Calculated properties

Mg2Ti4C3O3 (space group C2/m) was studied in r2SCAN meta-GGA, where its magnetization M equals 0.00 μ_B/atom.
Within GGA-PBE, KMg2Au4 intermetallic (space group I4/mmm) is found to have a magnetization M of 0.00 μ_B/atom.
Within r²SCAN+rVV10, NaCl-type InTe is found to have a magnetization M of 0.00 μ_B/atom.
NdCo2Ru2B4 (neodymium cobalt ruthenium boride) (space group P-4) was studied in r²SCAN+rVV10 (remark: 4f moments left out), where its magnetization M equals 0.00 μ_B/atom.